Calculated properties

RhSr4 (Cmce) by r²SCAN+rVV10 => ΔHf -0.14 eV per atom
AuGe3Pt4Y2 (P-4m2) by DFT (r2SCAN) => ΔHf -0.85 eV per atom
Li2ThI6 (P-31c) by r²SCAN+rVV10 => ΔHf -1.39 eV per atom
GeI6Mg2 (P-31m) by r²SCAN+rVV10 => ΔHf -0.92 eV per atom
BN2Pm (R-3c) by DFT (r2SCAN) => ΔHf -1.57 eV per atom
ZrNiSb (P-6m2) by DFT (r2SCAN) => ΔHf -0.59 eV per atom
sulvanite-type Cu3VTe4 (P-43m) by r²SCAN+rVV10 => ΔHf -0.28 eV per atom
C19H10AuClF4NPS (P-1) by r²SCAN+rVV10 => ΔHf -0.19 eV per atom
Ca3GaMg (Cmcm) by DFT (r2SCAN) => ΔHf -0.23 eV per atom
yttrium orthoaluminate (Cmcm) by DFT (r2SCAN) => ΔHf -3.56 eV per atom [measured: YAlO3 (perovskite, Pnma): formation enthalpy = -1813.4 kJ/mol, or -3.7589 eV/atom (298 K)]
CaEu2AsCl3 (P4/mmm) by r²SCAN+rVV10 => ΔHf -2.32 eV per atom
As4Te3 (R-3m) by r²SCAN+rVV10 => ΔHf 0.04 eV per atom
Ag12Al5La2 (R-3m) by DFT (r2SCAN) => ΔHf -0.21 eV per atom
Nb2AuC (P63/mmc) by DFT (r2SCAN) => ΔHf -0.47 eV per atom
Br6CsLiTe (P312) by r²SCAN+rVV10 => ΔHf -1.06 eV per atom
AgCa2N (R3m) by DFT (r2SCAN) => ΔHf -0.65 eV per atom
AuFrTl2 (Cmcm) by DFT (r2SCAN) => ΔHf -0.18 eV per atom
Br6ErInRb2 (P2_1/c) by r²SCAN+rVV10 => ΔHf -1.82 eV per atom
KAcZn2H8 (P-3) by DFT (r2SCAN) => ΔHf -0.29 eV per atom
Fe2Ir4Rh3 (C2/m) by DFT (r2SCAN) => ΔHf -0.07 eV per atom
AuZn2 (I4/mmm) by DFT (r2SCAN) => ΔHf -0.17 eV per atom
CrNa4O8Sc3 (R-3m) by r²SCAN+U => ΔHf -2.94 eV per atom
Pt5W (Cmmm) by DFT (r2SCAN) => ΔHf -0.20 eV per atom
FeLa4Mg (F-43m) by DFT (r2SCAN) => ΔHf 0.05 eV per atom